| formula | space group | case | theory | remark | result |
|---|---|---|---|---|---|
| TiNb₃B₄ | Cm, no. 8 | - | r2SCAN | - | density 6.850 g/cm³; mean distance to the nearest neighbour 2.124 Å; lattice constant a 6.570 Å; lattice constant b 6.268 Å; lattice constant c 4.653 Å; β of the conventional cell 110.7 ° |
| ScMoFe4 | F-43m | - | r2SCAN | doubtful | lowest optical phonon at the zone centre (negative if imaginary) 100.1 cm⁻¹ |
| Al₄PAs₃ | R3m, no. 160 | under biaxial strain of +1% in the (0001) plane | MS-PBEl | - | energy relative to the unstrained cell 2.377 meV/atom; mean in-plane stress, positive in tension 1.677 GPa |
| KBeAs | P-6m2, no. 187 | - | HSEsol | without LO-TO splitting | highest zone-center phonon 565 cm-1 |
| Sc₄SiGe₃ | Cm, no. 8 | - | r2SCAN | - | density 4.700 g/cm³; mean distance to the nearest neighbour 2.653 Å; lattice constant a 8.027 Å; lattice constant b 7.474 Å; lattice constant c 5.402 Å; β of the conventional cell 111.8 ° |
| RbScGeBr₂Cl₄ | C2, no. 5 | - | PBEsol | - | formation energy -1.67 eV/atom |
| HfTi3N4 | Pmmm | - | r2SCAN | without LO-TO splitting | highest zone-center phonon 605 cm-1 |
| Ba2SrRuO6 | I4/m | - | SevenNet-l3i5 (machine-learned potential) | not the ground state | formation energy -2.09 eV/atom |
| AgNiSb₂ | P-3m1, no. 164 | - | HSE06 | doubtful: it includes the strain energy of another functional's geometry | formation energy -0.16 eV/atom |
| RbCa₂Cl₅ | Immm, no. 71 | external pressure of 3 GPa | r2SCAN | - | lattice constant a 4.071 Å; lattice constant b 6.873 Å; lattice constant c 14.24 Å; density 2.858 g/cm³; mean distance to the nearest neighbour 2.797 Å; shortest distance from Rb to its first shell of neighbours 3.405 Å |
| Fe₅Sn | P-3m1, no. 164 | - | SOGGA11 | - | volume 13.8 Å³/atom |
| Ga₂TeS | P-3m1, no. 164 | - | LDA | - | volume 24.6 Å³/atom |
| Ag₅AuZn₄ | C2, no. 5 | - | LDA | doubtful: it includes the strain energy of another functional's geometry | formation energy -0.08 eV/atom |
| V₂CGe | P6₃/mmc, no. 194 | external pressure of 6 GPa | HSE06 | - | density of states within about 0.2 eV of the Fermi level 0.344 states/eV per atom |
| ZrAgAl | P-6m2 | - | PET-OMAD-S (machine-learned potential) | - | formation energy -0.32 eV/atom |
| MnWF6 | R-3 | - | LDA | - | density of states within about 0.2 eV of the Fermi level 0.810 states/eV per atom; spin polarisation near the Fermi level -100 %; largest spin moment on one atom 4.435 μB |